DFT results

[PBEsol] Si(100)-(2×1), with one H on each dimer atom, band of the rock of CH3 bonded to C (mixed with the C-C stretch of CH2 bonded to C and Si; wag of CH2 bonded to C and Si; the highest in wavenumber of 3 such; one mode per cell) at the reacting site after the step Si-H* + Si(nPr)Cl3 → Si-Si(nPr)Cl2* + HCl, 1.2 nm² cell (remark: not checked against measurements; the product may have lower forms): out-of-plane IR intensity per cell = 0.0 km/mol
[PBEsol] β-Si3N4(0001) with NH2 and NH coverages of 6.0 and 6.0 nm⁻², band of the scissor of NH2 bonded to Mo and Si (one mode per cell) at the reacting site after the step Mo(CO)6 → Mo(CO)5* + CO, slab model with a cell area of 1.5 nm² (remark: not checked against measurements; the product may have lower forms): out-of-plane IR intensity per cell = 0.9 km/mol
[PBEsol] amorphous SiO2 with 4.1 OH per nm², band of the O-H stretch of hydrogen-bonded OH bonded to Si (the highest in wavenumber of 3 such; one mode per cell) at the reacting site before the step O-H* + SiMe3Cl → O-SiMe3* + HCl, 1.5 nm² cell (remark: not checked against measurements; one small patch, and a learned potential made the glass; rough, from few k-points): infrared intensity per cell, sum of the two in-plane polarizations = 950 km/mol
[rev-vdW-DF2] (-111) facet of monoclinic HfO2 hydroxylated to 2.3 terminal and 2.3 bridging OH sites per nm², band of the O-H stretch of hydrogen-bonded OH bonded to two Hf (the higher in wavenumber of 2 such; one mode per cell) at the reacting site after the step O-H* + MoO2Cl2 → O-MoO2Cl* + HCl, slab model with a cell area of 1.3 nm² (remark: not checked against measurements; the product may have lower forms): out-of-plane IR intensity per cell = 26 km/mol
[r2SCAN+rVV10] OH-terminated α-Al2O3(0001) with 15.3 bridging OH nm⁻², band of the O-H stretch of OH bonded to Hf (one mode per cell) at the reacting site after the step O-HfCl3* + H2O → O-HfCl2(OH)* + HCl (earlier: HfCl4 binds at O-H and loses Cl as HCl), slab model with a cell area of 1.4 nm² (remark: not checked against measurements; the product may have lower forms): out-of-plane IR intensity per cell = 43 km/mol
[PBEsol] bare Ru(0001), band of the Mo-Cl stretch of Cl bonded to Mo (mixed with the Ru-O stretch of O bonded to Mo and Ru; one mode per cell) at the reacting site after the step MoO2Cl2 → MoO2Cl* + Cl*, 1.0 nm² cell (remark: not checked against measurements; the product may have lower forms): out-of-plane IR intensity per cell = 13 km/mol
[rev-vdW-DF2] zinc-blende ZnS(110), with one H2S for each top Zn, a third of them split into SH and H, band of the S-H stretch of SH2 bonded to Zn (the 3rd highest in wavenumber of 6 such; one mode per cell), 1.2 nm² cell (remark: not checked against measurements): out-of-plane IR intensity per cell = 16 km/mol
[PBEsol] Ge(100)-(2×1):H,OH (one of each per dimer, OH at the same end of every dimer in a row), band of the antisymmetric C-H stretch of CH3 bonded to N (the 3rd highest in wavenumber of 3 such; 4 modes per cell) at the reacting site after the step O-H* + Hf(NEtMe)4 → O-Hf(NEtMe)3* + HNEtMe, slab model with a cell area of 1.3 nm² (remark: not checked against measurements; the product may have lower forms): out-of-plane IR intensity per cell = 11 km/mol
[PBEsol] bare Mo(110), band of the up-and-down vibration of H bonded to three Mo (mixed with the in-plane vibration of H bonded to three Mo; one mode per cell) at the reacting site before the step F* + H* → HF (earlier: HF dissociates at a bond to H), 1.1 nm² cell (remark: not checked against measurements): out-of-plane IR intensity per cell = 0.4 km/mol